DFT results

r2SCAN predicts that Ta2NbCN2 in Cm (Cm order with 67% unlike pairs) (remark: doubtful: it includes the strain energy of another functional's geometry) has a relative energy vs. Pm ordering of 5.013 meV atom⁻¹.
SCAN gives Ta3V7Si6 in P-62m (on the lattice of Ta3V7Ge6) a D(E) averaged from about 0.4 eV below to about 0.4 eV above E_F of 0.673 states/eV per atom.
Stillinger-Weber (force field) predicts that wurtzite GaN in P63mc (-0.5% biaxial strain in the (0001) plane) has a total energy per atom referenced to zero strain of 0.733 meV atom⁻¹ and a mean biaxial stress (tension positive) of -2.061 GPa.
PBEsol gives TiNi15Al4 in P4/mmm (+1.5% biaxial strain in the (110) plane) a total energy per atom referenced to zero strain of 5.781 meV atom⁻¹ and a mean biaxial stress (tension positive) of 5.639 GPa.